DFT results

compound  system  method  remark  ΔE_seg for the most stable segregation site, bulk Cu substitutional reference (negative = attractive) [eV]
Ti at the Σ27 (115)[1-10] symmetric tilt grain boundary in fcc Cu  one solute atom per 1.00 nm²  RPBE  the same calculation in r2SCAN missed its lab check  -0.31